Q: What does DFT-HSE06 give for the monoclinic AgCl6InRb(100) surface in C2 (13.8 Å film) (remark: doubtful: it includes the strain energy of another functional's geometry)?
A: The surface energy σ is 0.05 J/m².

Task: estimate the DFT (LDA) result for the tetragonal CuPt2Ti(110) surface in P4/mmm (11.4 Å film) (remark: doubtful: it includes the strain energy of another functional's geometry).
Answer: surface energy σ 1.74 J/m²